Calculated properties

DFT-PBEsol predicts that TaCu₆Al₅ (space group Cmmm) has a density of 7.245 g/cm³, a mean distance to the nearest neighbour of 2.515 Å, a lattice constant a of 4.072 Å, a lattice constant b of 12.54 Å, a lattice constant c of 6.259 Å and a mean distance from the Cu site to its 14 nearest neighbours of 2.767 Å.

DFT-HSE06 predicts that NaSbTe₂ (space group Fdd2) has a density of 5.136 g/cm³ and a mean distance to the nearest neighbour of 2.909 Å. When NaSbTe2 (cubic, Fm-3m) is measured, the density is 5.24 g/cm³ (X-ray density, metastable, quenched).

DFT-r2SCAN gives Sc3CoGaAl2SnGe (space group Ima2) a density of 5.273 g/cm³, a mean distance to the nearest neighbour of 2.598 Å, a lattice constant a of 8.041 Å, a lattice constant b of 11.73 Å, a lattice constant c of 6.797 Å and a mean distance from the Co site to its 9 nearest neighbours of 2.568 Å.

DFT-r2SCAN predicts that IrPtCo₃Al₅ (space group P4mm) has a density of 9.387 g/cm³, a mean distance to the nearest neighbour of 2.503 Å, a lattice constant a of 2.846 Å, a lattice constant c of 15.26 Å and a mean distance from the Co site to its 14 nearest neighbours of 2.635 Å.

DFT-r2SCAN gives WMoCo₃Al₃ (space group Pmm2) a density of 8.368 g/cm³, a mean distance to the nearest neighbour of 2.487 Å, a lattice constant a of 2.879 Å, a lattice constant b of 4.342 Å, a lattice constant c of 8.534 Å and a mean distance from the W site to its 14 nearest neighbours of 2.757 Å.

DFT-PBEsol predicts that Ta2Mn4FeIr (space group Pm) (remark: not the ground state) has a density of 13.31 g/cm³, a mean distance to the nearest neighbour of 2.347 Å, a lattice constant a of 4.689 Å, a lattice constant b of 4.675 Å, a lattice constant c of 4.723 Å and a β of the conventional cell of 91.22 °.

DFT-r2SCAN gives Sr2MgPb3 (space group Cm) a density of 6.984 g/cm³, a mean distance to the nearest neighbour of 3.143 Å, a lattice constant a of 12.09 Å, a lattice constant b of 4.929 Å, a lattice constant c of 8.099 Å and a β of the conventional cell of 126.0 °.

DFT-r2SCAN predicts that AlRu₂MoN₄ (space group P3m1) has a density of 7.633 g/cm³, a mean distance to the nearest neighbour of 1.992 Å, a lattice constant a of 2.955 Å, a lattice constant c of 10.96 Å and a mean distance from the Al site to its 6 nearest neighbours of 2.139 Å.

DFT-r2SCAN gives pyrite-type silica a density of 4.550 g/cm³, a mean distance to the nearest neighbour of 1.816 Å, a lattice constant a of 4.443 Å and a mean distance from the Si site to its 6 nearest neighbours of 1.816 Å. When SiO2 (hexagonal quartz-like) is measured, the density is 2.65 g/cm³.

DFT-PBEsol gives CuSbS2 (space group R3m) a density of 4.580 g/cm³, a mean distance to the nearest neighbour of 2.351 Å, a lattice constant a of 4.391 Å, a lattice constant c of 16.24 Å and a mean distance from the Sb site to its 4 nearest neighbours of 2.528 Å. As measured, CuSbS2 (chalcostibite, Pnma) has a density of 4.95 g/cm³ (natural mineral).

DFT-r2SCAN gives Mg₂OsGa₃ (space group R-3m) a density of 7.552 g/cm³, a mean distance to the nearest neighbour of 2.688 Å, a lattice constant a of 5.241 Å, a lattice constant c of 12.42 Å and a mean distance from the Os site to its 6 nearest neighbours of 2.564 Å.

DFT-r2SCAN predicts that BaCaCu₈As₄ (space group C2/m) has a density of 6.692 g/cm³, a mean distance to the nearest neighbour of 2.529 Å, a lattice constant a of 8.077 Å, a lattice constant b of 8.189 Å, a lattice constant c of 7.666 Å and a β of the conventional cell of 105.3 °.

DFT-r2SCAN predicts that Ru₃Ge (space group Fm-3m) has a density of 11.10 g/cm³, a mean distance to the nearest neighbour of 2.634 Å, a lattice constant a of 6.082 Å and a mean distance from the Ru site to its 8 nearest neighbours of 2.634 Å.

DFT-r2SCAN gives ordered HgS₀.₂₅Se₀.₇₅ (space group Amm2) a density of 7.731 g/cm³, a mean distance to the nearest neighbour of 2.626 Å, a lattice constant a of 4.331 Å, a lattice constant b of 8.669 Å, a lattice constant c of 12.26 Å and a mean distance from the Hg site to its 4 nearest neighbours of 2.654 Å.

DFT-r2SCAN gives Sc₈SnSi₃N₂ (space group Amm2) a density of 3.758 g/cm³, a mean distance to the nearest neighbour of 2.388 Å, a lattice constant a of 6.024 Å, a lattice constant b of 6.022 Å, a lattice constant c of 14.39 Å and a mean distance from the Si site to its 9 nearest neighbours of 2.954 Å.

DFT-PBEsol gives LiMnAs (space group P4/nmm) (remark: not the ground state) a density of 5.057 g/cm³, a mean distance to the nearest neighbour of 2.427 Å, a lattice constant a of 3.827 Å, a lattice constant c of 6.133 Å and a mean distance from the As site to its 8 nearest neighbours of 2.454 Å. When LiMnAs (LiMnP type, P4/nmm) is measured, the density is 4.02 g/cm³ (measured density).